1. gaseous WHCl3⁻, quartet, anion of: trichlorohydridotungsten: r²SCAN-D4//ωB97X-D3(BJ) (remark: the doublet is spin-contaminated, so the true gap may differ much) doublet-state electronic energy with respect to the quartet state 0.38 eV
2. gaseous RuCl3, name: ruthenium trichloride: ωB97M-V//ωB97X-D3(BJ) doublet-state electronic energy with respect to the quartet state 0.39 eV, spin-state splitting E_sextet − E_quartet (no ZPE) 0.40 eV
3. gaseous MnO2F⁻, quartet, anion of: fluorodioxomanganese: PBE0-D3(BJ)//ωB97X-D3(BJ) (remark: a ground state's spin is unsure) doublet-state electronic energy with respect to the quartet state 0.44 eV
4. gaseous MoO(OEt), name: ethoxooxomolybdenum: B2GP-PLYP-D3(BJ)//ωB97X-D3(BJ) (remark: the doublet is spin-contaminated, so the true gap may differ much) doublet-state electronic energy with respect to the quartet state 0.55 eV
5. gaseous PtBr4⁺, quartet, cation of: platinum tetrabromide: PBE0-D3(BJ)//ωB97X-D3(BJ) (remark: a ground state's spin is unsure) doublet-state electronic energy with respect to the quartet state 0.17 eV
6. gaseous Mo(allyl)2⁻, quartet, anion of: bis(allyl)molybdenum: r²SCAN-D4//ωB97X-D3(BJ) (remark: a ground state's spin is unsure) doublet-state electronic energy with respect to the quartet state 0.09 eV
7. gaseous TaI3⁻, quartet, anion of: tantalum triiodide: PBE0-D3(BJ)//ωB97X-D3(BJ) (remark: the doublet is spin-contaminated, so the true gap may differ much) doublet-state electronic energy with respect to the quartet state 0.52 eV
8. gaseous NiO⁻, quartet, anion of: nickel monoxide: ωB97M-V//ωB97X-D3(BJ) (remark: the doublet is spin-contaminated, so the true gap may differ much; a ground state's spin is unsure) doublet-state electronic energy with respect to the quartet state 0.08 eV
9. gaseous MnMe(CO)4⁺, quartet, cation of: tetracarbonyl(methyl)manganese: ωB97M-V//ωB97X-D3(BJ) (remark: a ground state's spin is unsure) doublet-state electronic energy with respect to the quartet state 0.11 eV, spin-state splitting E_sextet − E_quartet (no ZPE) -0.10 eV
10. gaseous ZrBr, name: zirconium monobromide: PBE0-D3(BJ)//ωB97X-D3(BJ) (remark: the doublet is spin-contaminated, so the true gap may differ much; a ground state's spin is unsure) doublet-state electronic energy with respect to the quartet state 0.24 eV
11. gaseous Co(MeCp)H, name: hydrido(methylcyclopentadienyl)cobalt: ωB97M-V//ωB97X-D3(BJ) (remark: the doublet is spin-contaminated, so the true gap may differ much) doublet-state electronic energy with respect to the quartet state 0.65 eV
12. gaseous RhClBr2⁻, quartet, anion of: dibromochlororhodium: r²SCAN-D4//ωB97X-D3(BJ) (remark: a ground state's spin is unsure) doublet-state electronic energy with respect to the quartet state 0.10 eV